DFT results

With r2SCAN ΔSCF on r2SCAN+rVV10 geometries, we obtain for an O atom (in C8H12HfNO2; bonded to C and Hf; accepting an H bond from O; one of 2 alike) of the adsorbed product of the step O-Hf(C5H5)(NMe2)2* + HCOOH → O-Hf(C5H5)(NMe2)(O2CH)* + HNMe2 (earlier: HfCp(NMe2)3 binds at O-H and loses NMe2 as HNMe2) on α-cristobalite SiO2(101) with 4.9 Q³ silanols/nm² (surface coverage 0.61 nm⁻²) (remark: its lab check passed, but had no case like this; the product may have lower forms) an O 1s BE (vs. E_vac of the adsorbate-free surface, one-point calibration to experiment) of 538.02 eV, an O 1s binding energy shift relative to the substrate peak of 0.05 eV, an O 1s initial-state shift vs. the substrate line of 0.26 eV and a final-state (screening) contribution to the O 1s binding energy shift from the substrate line of -0.21 eV. With r2SCAN-D4/SMD//B3LYP-D4 with no outer waters, we obtain for the aqueous conversion of [Co(HO2)(OH)(H2O)4] (octahedral, quartet, ligand bound by 1 O, protonated at O) to [Co(H2O2)(OH)2(H2O)2] (trigonal bipyramidal, quartet, ligand bound by 1 OH, protonated at O and coordinated O) (balanced by liquid water; ligand, in any protonation state: peroxide) (remark: not checked against measurements) a ΔG° at 25 °C of 10.8 kJ mol⁻¹. Calculations on a free pair of neutral helium and silver atoms (collision treated classically, repulsive wall only, lowest state found, as a function of relative translational energy) with scalar-relativistic LDA (remark: not checked against measurements) yield a σ_MT(E = 100 eV) of 1.56 Å², a σ_MT(E = 300 eV) of 0.802 Å², a σ_MT(E = 1000 eV) of 0.340 Å² and a σ_MT(E = 3000 eV) of 0.124 Å². With scalar-relativistic CCSD(T), we obtain for a free pair of neutral magnesium and thallium atoms (lowest state found, impact parameter b = 0, vs. E_cm) (remark: not checked against measurements; lacks spin-orbit coupling, which matters here) a closest-approach distance at 1 eV of 2.248 Å, a closest-approach distance at 3 eV of 1.997 Å, a closest-approach distance at 10 eV of 1.662 Å, a closest-approach distance at 30 eV of 1.353 Å, a closest-approach distance at 100 eV of 1.058 Å and a closest-approach distance at 300 eV of 0.807 Å. With r2SCAN, we obtain for oxygen vacancy with 2 incorporated hydrogen atoms near the interface of amorphous Al2O3 on amorphous InGaZnO4 (a-InGaZnO4 side of interface 1, d = 6.4 Å) (remark: one site in one model; shallow levels aren't counted; the passivant doesn't stay bonded at the defect; its depth differs with its charge) a charge state stable throughout the band gap of amorphous InGaZnO4 of 4 e. Calculations on Re on the In site (Re_In) in bixbyite In2O3 (at the 24d position, 6 × O at ⟨d⟩ = 2.19 Å) with DD-RSH-CAM (remark: a lower state may be missing) yield a ZPL for capture of a valence-band hole (initial charge state +2) of 2.11 eV, a lattice relaxation energy for hole capture by the +2 charge state of 1.16 eV, an average phonon energy for hole capture in charge state +2 of 72 meV, a lower-bound estimate of the Huang–Rhys parameter S for hole trapping in charge state +2 of 16.2, a classical activation barrier to radiationless hole capture at a centre of charge +2 of 0.20 eV and a photoluminescence peak energy for radiative recombination of a valence-band hole with the defect in charge state +2 of 0.96 eV. Calculations on vacancy-mediated Pd diffusion in tetragonal Al2Cu [I4/mcm, No. 140] (on the Al sublattice, in a pair with one Al vacancy) with r2SCAN yield a Bader atomic charge of palladium in the transition-state configuration of -1.03 e, a transition-state palladium magnetic moment of 0.0 μB, a defect relaxation volume in the saddle-point configuration of -3.3 Å3, a d_min(Pd-Cu) at the TS of 2.48 Å and a d_min(Pd-Al) at the TS of 2.56 Å. Calculations on CH3C(CH3)CH3 adsorbate on Ru/Si-terminated RuSi(110) in the CsCl structure with RPBE//rev-vdW-DF2 (remark: the same calculation in rev-vdW-DF2 missed its lab check) yield a formation energy (reference species: CH4(g), H2(g)) of 3.63 eV. With rev-vdW-DF2, we obtain for Cl on S's site in free-standing monolayer 1T-ZrS2 an equilibrium charge state at midgap of 1 e. With HSE06 on r2SCAN+rVV10 geometries, we obtain for rock salt GaN with Zn on 8.33% of the cation sites and Ta on 4.17% of the cation sites (stress-free, one quasi-random Ga42Zn4Ta2N48 cell) (remark: this method missed its lab check) a computed E_gap (counting any defect levels) of 2.02 eV. With PBEsol, we obtain for a 2-atom Pt cluster on bare GaAs(110) (lowest form found, including any reaction with the surface) (remark: the same calculation in r2SCAN+rVV10 missed its lab check; an atom lies within the surface; it reacts with the surface, and a lower structure may well be missing) a cluster binding energy per atom vs. separated adatoms on the surface (positive = bound) of 0.04 eV and an energy per atom relative to the bulk metal of 0.74 eV. Calculations on the gas-phase ion-pair formation e⁻ + GeMe3(SMe) → GeMe2(SMe)⁺ + CH3⁻ + e⁻ with r2SCAN-D4//ωB97X-D3(BJ) (remark: not checked against measurements) yield a thermodynamic energy threshold E_thr at 0 K of 9.38 eV. Calculations on the gas-phase dissociative ionization e⁻ + ZrCl4(OMe2) → ZrCl4 + Me2O⁺ + 2 e⁻ with ωB97M-V//ωB97X-D3(BJ) (remark: not checked against measurements) yield a thermodynamic energy threshold E_thr at 0 K of 10.50 eV. With HSE06 on r2SCAN geometries, we obtain for an In atom (neighbours O at 2.07, 2.12, 2.15, 2.16 and 2.26 Å; nearest metal Zn at 3.14 Å; 6.0 Å from the defect) at an O vacancy holding one H (charge 0; as H on metal; the missing O was bonded to 1 In, 2 Ga and 1 Zn; nearest metals Ga at 1.8 Å, Zn at 2.1 Å, In at 2.3 Å, Ga at 2.5 Å and Ga at 3.5 Å) in amorphous phase of In-Ga-Zn-O with 1:4:1 cation stoichiometry (remark: not checked against measurements; a learned potential made the glass; it may ionize in a larger cell; this method's Ga and In couplings were 30 to 70% too small in two measured radicals; the isotropic part lacks core polarization; this form is never the stable one in HSE06) an a_iso(¹¹⁵In) of 75.0 MHz, a ¹¹⁵In A-tensor principal value (smallest by absolute value) of 75.0 MHz, a ¹¹⁵In hyperfine coupling tensor principal component (intermediate in magnitude) of 75.0 MHz and a principal ¹¹⁵In hyperfine coupling constant of greatest magnitude of 76.0 MHz. Calculations on an O atom (bonded to 3 Ga; 2.38 Å from the defect) (the higher in coupling of 2 such) at interstitial H (charge -1; as a hydroxyl; nearest metals Ga at 2.4 Å, Zn at 2.4 Å, Ga at 2.7 Å, Ga at 2.8 Å and Ga at 2.8 Å) in amorphous GaZnO_x (Ga/Zn = 1/1) with r2SCAN (remark: such values missed their lab check; a learned potential made the glass; metals trap two of the electrons, and in HSE06 such forms are almost never as stable as charge +1; includes a lasting rearrangement of the glass) yield a ¹⁷O NMR quadrupolar coupling parameter C_Q of 5.77 MHz and an EFG asymmetry parameter η of 0.49. Calculations on W on the Hf site (W_Hf) in CdI2-type HfS2 with G0W0 from r2SCAN + r2SCAN+rVV10 relaxation energies (remark: spin-orbit coupling matters here, and is left out; less sure for a partly filled d or f shell; not converged with the cell's size; not checked against measurements) yield a trap level E_t − E_v (+1/+2) of 0.64 eV. Calculations on an O atom (bonded to 2 In, 1 Ga and 1 Zn at 1.87 to 2.27 Å) in amorphous phase of In-Ga-Zn-O with 1:3:6 cation stoichiometry (melt-quench model no. 1, without defects) with LAK on r2SCAN geometries (remark: such values missed their lab check; a learned potential made the glass) yield a ¹⁷O NMR quadrupolar coupling parameter C_Q of 4.98 MHz. Calculations on the gas-phase reaction MoOF4 + Si(NH2)4 → MoO(NH2)F3 + SiF(NH2)3 (second reactant: a molecular model of an amino group; surface modeled: silicon nitride) with transition-state theory with Eckart tunneling on PW6B95-D3(BJ)//ωB97X-D3(BJ) (remark: not checked against measurements; overstated, as the saddle lies below the reactants) yield a log10 of the bimolecular rate constant in cm³/(molecule·s) at 100 °C (high-pressure limit) of -13.6, a log10 of the bimolecular rate constant in cm³/(molecule·s) at 200 °C (high-pressure limit) of -13.8, a log10 of the bimolecular rate constant in cm³/(molecule·s) at 300 °C (high-pressure limit) of -14.0 and a log10 of the bimolecular rate constant in cm³/(molecule·s) at 400 °C (high-pressure limit) of -14.1. With r2SCAN on HSE06 geometries, we obtain for the Sn-vacancy pair (Sn_In–V_Zn) in monoclinic ZnGaInO4 [P2/m, No. 10] (Ga and Zn ordered in rows, charge 0, spin 1/2, on the In site with 6 O at a mean 2.19 Å, about C1 symmetry, nucleus: O with 2 Ga at 1.89 to 1.91 Å and 1 Zn at 2.04 Å, 2.71 Å from the atom with the most spin) (remark: this charge is never the stable one) a ¹⁷O quadrupole coupling constant of 4.46 MHz and a net spin within the atom's Voronoi cell of 0.035 electrons. Calculations on polar orthorhombic (Pca21) ZrO2 with Be on 3.12% of the cation sites and compensating vacancies on 1.56% of the O sites (zero stress, single Zr31BeO63 SQS, single domain, axis 1 ∥ long axis, axis 3 ∥ P (fluorite reference)) with r2SCAN+rVV10 (remark: not checked against measurements; uncertain, as one strain is very soft) yield a piezoelectric tensor component d33 of -4.6 pm/V, a piezoelectric tensor component d31 of -1.5 pm/V, a piezoelectric tensor component d32 of -3.8 pm/V, a piezoelectric tensor component d15 of -1.2 pm/V and a piezoelectric tensor component d24 of 8.7 pm/V. With r2SCAN on r2SCAN+rVV10 geometries, we obtain for a surface O atom (bonded to H and 2 Al, and to C of the adsorbate; donating 2 H bonds to O; level with the adsorbate-free surface's top heavy atom) beside intact adsorbed CH2 on hydroxylated α-Al2O3(0001) (15.3 bridging OH/nm²) (surface coverage 0.73 nm⁻²) (remark: at best metastable, as a reacted form is lower) an atoms-in-molecules (AIM) charge on O in the ground state of -1.36 e and a q_Bader(O) with the core hole (hole charge included) of -1.03 e. Calculations on a threefold-coordinated Si atom with one dangling bond and three Si neighbours, near the interface between Si2N2O and Si(001) (1.0 Å from interface 2 on the Si side) with TASK (remark: one site in one model; one charge is only metastable; the same calculation in HSE06 failed its lab check) yield a thermodynamic charge-state transition energy (+1/0) from the top of the silicon valence band of -0.29 eV. Calculations on Zn on In's site in zinc-blende InP [F-43m] (with the pure elements as reservoirs) with rev-vdW-DF2 with HSE06 band edges (remark: not checked against measurements) yield a ΔH_f (E_F = E_VBM + E_g/2) of 0.12 eV and a thermodynamically stable charge state at E_F = E_VBM + E_g/2 of -1 e. With HSE06 on r2SCAN geometries, we obtain for an O atom (bonded to 3 In; 3.16 Å from the defect) at an O vacancy holding one H (charge +1; as H on metal; the missing O was bonded to 2 In and 1 Ga; nearest metals Ga at 1.6 Å, In at 2.2 Å, In at 2.6 Å, In at 3.2 Å and In at 3.6 Å) in amorphous In-Ga-Zn oxide (In:Ga:Zn = 3:1:1) (remark: such values missed their lab check; a learned potential made the glass) a ¹⁷O NMR quadrupolar coupling parameter C_Q of 4.18 MHz. With r2SCAN+rVV10//rev-vdW-DF2, we obtain for the reaction MoO2(acac)* → MoO(acac)* + O* on Mo(111) (acac: acetylacetonate) (remark: this method puts whole depositions too far uphill) a ΔE of reaction with adsorbates at infinite separation of -0.09 eV. Calculations on the Ni vacancy on Ni/Si-terminated δ-Ni2Si(101) (most stable termination, unreconstructed) with PBEsol (remark: the same calculation in r2SCAN missed its lab check on pure metals' adatoms) yield an activation energy for migration along [010] of 0.73 eV, a diffusion activation energy parallel to [010], including the defect formation energy, for the stoichiometric crystal at 300 °C of 1.11 eV, a hopping barrier across [010] of 1.75 eV and an activation energy for diffusion perpendicular to [010] (formation + migration), stoichiometric crystal at 300 °C of 2.13 eV. With r2SCAN, we obtain for the 12 O atoms (those within 4 Å of the defect) at an O vacancy (charge 0; the missing O was bonded to 1 In, 1 Ga and 2 Zn; nearest metals Ga at 1.8 Å, Zn at 1.9 Å, Zn at 2.4 Å, In at 2.5 Å and In at 3.4 Å) in amorphous phase of In-Ga-Zn-O with 3:1:2 cation stoichiometry (remark: not checked against measurements; a learned potential made the glass) a mean initial-state chemical shift in O 1s binding energy with respect to the same sites in the defect-free host of 0.04 eV. With transition-state theory with Eckart tunneling on PW6B95-D3(BJ)//ωB97X-D3(BJ), we obtain for the gas-phase reaction MoH2Cp2 + C6H5OH → MoH(OC6H5)Cp2 + H2 (second reactant: a molecular model of a phenolic hydroxyl; surface modeled: an oxidised carbon mask, or a resist) (remark: not checked against measurements) a log10 of the bimolecular rate constant in cm³/(molecule·s) at 100 °C (high-pressure limit) of -37.6, a log10 of the bimolecular rate constant in cm³/(molecule·s) at 200 °C (high-pressure limit) of -32.9, a log10 of the bimolecular rate constant in cm³/(molecule·s) at 300 °C (high-pressure limit) of -29.7 and a log10 of the bimolecular rate constant in cm³/(molecule·s) at 400 °C (high-pressure limit) of -27.5. With ωB97M-V//ωB97X-D3(BJ), we obtain for gaseous MoCl(OMe) (name: chloro(methoxo)molybdenum) a ΔE_elec(triplet − quintet) of 0.44 eV. With r2SCAN+rVV10, we obtain for the band of the Si-H stretch of SiH bonded to three Si (2 modes per cell) at the reacting site before the step SiH3* → SiH* + H2(g) (at two bonded surface atoms (Si-SiH3 and Si-H)) on otherwise H-covered Si(110) (1.3 nm² cell) an average bond length for the stretching mode of 1.494 Å and a longitudinal interatomic force constant (Cartesian IFC) of the bond of 15.8 eV/Å². With HSE06, we obtain for the Sc-vacancy pair (Sc_Ga–V_N) in GaN (spin-polarized, total moment 0 μB at charge state +3 and 1 μB at charge state +2, not the lowest-energy structure but a metastable one at charge state +2) (remark: the pair isn't bound at some charges; one vibration describes it poorly; such barriers missed their lab check, and real ones can be far lower) an electron capture barrier from Marcus theory (initial charge state +3) of 0.75 eV, a classical activation energy for hole capture at charge +2, from the CC diagram of 0.16 eV and a Marcus barrier for hole capture in charge state +2 of 0.08 eV. Calculations on the gas-phase reaction ZnH(NMe2) → Zn + HNMe2 with ωB97M(2)//PBE0-D3(BJ) (remark: not checked against measurements) yield a one-step enthalpic barrier at 298 K of 253.9 kJ mol⁻¹.